Computed values

rev-vdW-DF2 predicts that F adsorbed on Al-terminated Al3Ti(110) (F at its most stable site, 1.4 atoms/nm²) (remark: this method missed its lab check on pure metals) has a chemisorption energy of F relative to HF(g) − ½ H2(g), negative if exothermic of -1.52 eV.
HSE06-D3(BJ)//r2SCAN+rVV10 gives the reaction InCH3(g) → InCH3* (adsorption of a growth species) on clean (2×2)-reconstructed GaAs(111)A surface (1.66 nm² supercell) (remark: not checked against measurements) an adsorption energy E_ads (negative if bound) of -1.11 eV.